DFT results

* Ni8InSn2 (Immm, #71), (0 0 1) surface plane, 10.9 Å film: HISS work function 4.65 eV
* SrAgAl2Si (Imm2), (100) surface, 8.4 Å film: r2SCAN+SOC work function 3.71 eV
* SnGeTe3 (Ima2, #46), (0 1 0) surface plane, 6.3 Å film: r²SCAN work function 4.98 eV
* RhNi4Cu4 (I4/mmm, #139), (0 0 1) surface plane, 7.0 Å film: r²SCAN (remark: doubtful) work function 4.74 eV
* La3FeAu (C2/m, #12), (0 1 0) surface plane, 3.8 Å film: HISS work function 2.31 eV
* HfNiGe (Pnma), (010) surface, 7.7 Å film: r²SCAN work function 4.39 eV
* Sc6S5 (C2/m, #12), (1 1 0) surface plane, 10.3 Å film: PBEsol work function 2.93 eV
* Sc3RhGa3Si2 (P-62m, #189), (10-10) surface plane, 17.0 Å film: HSE06 work function 3.59 eV
* PtSbSe (P213, #198), (0 0 1) surface plane, 9.5 Å film: rev-vdW-DF2 work function 4.80 eV
* La2Rh2Au (Cmmm, #65), (1 1 0) surface plane, 11.4 Å film: r2SCAN+SOC work function 2.57 eV
* RbMnP (P4/nmm, #129), (1 0 0) surface plane, 13.4 Å film: HSE12s (remark: doubtful) work function 2.60 eV
* BaMg (P4/mmm, #123), (1 1 0) surface plane, 12.2 Å film: rev-vdW-DF2 work function 2.75 eV
* TaPd2 (I4/mmm, #139), (0 0 1) surface plane, 16.7 Å film: LDA work function 5.41 eV
* V7Cr (I4/mmm, #139), (1 0 0) surface plane, 10.4 Å film: HSE06 work function 4.97 eV
* Zr3RuFe2 (P4/mmm), (101) surface, 9.0 Å film: r²SCAN (remark: doubtful) work function 3.54 eV
* AuAgIn (I4mm, #107), (1 1 0) surface plane, 6.7 Å film: HISS (remark: doubtful) work function 4.32 eV
* Ca2BiS (R-3m), (11-20) surface, 8.0 Å film: optPBE-vdW work function 3.60 eV
* In2Al3P2As3 (C2, #5), (1 0 0) surface plane, 4.5 Å film: PBEsol work function 4.91 eV
* Zr2RuPd (P4/mmm), (110) surface, 9.1 Å film: HSE06 work function 3.99 eV
* Ni2AuInSb (P3m1, #156), (11-20) surface plane, 8.5 Å film: r2SCAN+rVV10 work function 4.67 eV
* IrB3 (P-6m2, #187), (11-20) surface plane, 5.8 Å film: LDA work function 5.79 eV
* PtNiZn3 (C2/c, #15), (0 0 1) surface plane, 8.6 Å film: r²SCAN work function 4.82 eV
* Mo2Ru4CuAl (R-3m, #166), (11-20) surface plane, 4.3 Å film: HSE06 work function 4.85 eV
* FePd3Cu (Cmcm, #63), (1 1 0) surface plane, 7.6 Å film: vdW-DF-C09 work function 4.63 eV
* Au3Ag2In4 (P3m1, #156), (11-20) surface plane, 9.0 Å film: r2SCAN+D3(BJ) work function 4.38 eV
* AlBiS2 (P2/c, #13), (0 0 1) surface plane, 11.8 Å film: TASK (remark: doubtful) work function 4.26 eV
* TiHfNbC3 (I4mm), (110) surface, 4.5 Å film: r²SCAN (remark: doubtful) work function 3.29 eV
* Sc3BiTe2 (I4/mmm), (110) surface, 8.8 Å film: LDA work function 3.68 eV
* Hf2Si (P-62m), (10-10) surface, 18.8 Å film: r²SCAN work function 3.88 eV
* Fe2HfSi2 (Pbcm, #57), (0 1 0) surface plane, 13.9 Å film: vdW-DF-C09 work function 4.09 eV
* VWRu, (100) slab, about 8 Å thick, with Fe for the outermost Ru: PBEsol work function 3.96 eV
* MgNi4As2 (P42/mnm, #136), (0 0 1) surface plane, 3.7 Å film: r²SCAN work function 4.54 eV